compound & functional & result \\
\hline
Sn in Al27Ga21N48 & our DFT code (r²SCAN, Freysoldt) & (+/−) CTL depth -0.0577 eV; correlation energy U of the defect center 0.205 eV; photoionisation energy 1.17 eV \\
Se-doped Al₄₈N₄₈ under +1.25% strain & VASP (PBEsol, Makov-Payne) & (+/−) CTL depth -0.208 eV; photoionisation energy 0.521 eV \\
Ge-doped Al₃₉Ga₉N₄₈ under −1.5% strain & VASP (PBEsol, Makov-Payne) & (+/−) CTL depth 0.154 eV; correlation energy U of the defect center -0.203 eV; photoionisation energy 1.78 eV \\